First-principles data

W2Pd2AgAu (Imma)
functional: EAM (force field)
shear modulus (Hill average): 37.93 GPa
Young's modulus (Hill average): 104.8 GPa
Poisson's ratio (Hill average): 0.382
longitudinal speed of sound in a polycrystal: 3.665 km/s
transverse speed of sound in a polycrystal: 1.604 km/s
elastic Debye temperature: 211.3 K

ScNiSb (F-43m), on the lattice of LuNiSb
functional: AM05+U
shear modulus (Hill average): 58.17 GPa
Young's modulus (Hill average): 140.7 GPa
elastic constant C11: 162.2 GPa
elastic constant C12: 39.94 GPa
elastic constant C44: 56.29 GPa
largest spin moment on one atom: 0.000 μB